| Crystal | Symmetry | System | Method | Result |
|---|---|---|---|---|
| MnCu3Te4 | P-43m | neutral Mn vacancy, 32-atom cell | GGA-PBEsol | electronic DOS in a window of about ±0.4 eV centered on the Fermi energy 0.619 states/eV per atom; near-EF spin polarization 13.91 %; total spin moment per cell 7.508 μ_B; largest on-site spin moment 3.099 μ_B |
| tetragonal Nb4Ta3 | I4/mmm | - | r2SCAN+SOC | electronic DOS in a window of about ±0.4 eV centered on the Fermi energy 1.347 states/eV per atom |